Computed values

* CsLiTeBr4Cl2 (space group C2), at 2 GPa: optB88-vdW (remark: doubtful) orientationally averaged effective hole mass (harmonic average) 7.297 mₑ
* Sc4Ag2CuAl (space group R-3m): DFT-LDA mean density of states in a window of roughly ±0.2 eV centred on EF 0.906 states/eV per atom
* Na3Mn2BiO6 (space group C2), +2.25% biaxial strain in the (001) plane: DFT (PBEsol) (remark: doubtful) orientationally averaged effective hole mass (harmonic average) 1.752 mₑ
* CdAlPTe (space group R3m, #160): r2SCAN meta-GGA volume 26.6 Å³ per atom
* Ag2ZnSiTe4 (space group I-42m, #121): BLYP (remark: doubtful: it includes the strain energy of another functional's geometry) ΔEf -0.13 eV atom⁻¹
* Pb5HgO6 (space group C2/m, #12): DFT (PBEsol) volume 17.2 Å³ per atom
* MnCo4Te6 (space group R-3), -2% biaxial strain in the (0001) plane: HSE06 hybrid DFT (remark: not the ground state) mean density of states in a window of roughly ±0.4 eV centred on EF 0.298 states/eV per atom, near-EF spin polarization 57.00 %, maximum local spin moment 4.260 μB
* Sc4CSeS2 (space group Fmmm): r2SCAN meta-GGA unit-cell edge length a 7.314 Å, b lattice parameter 7.318 Å, unit-cell parameter c 10.32 Å, ρ 4.026 g/cm³, average nearest-neighbor distance 2.441 Å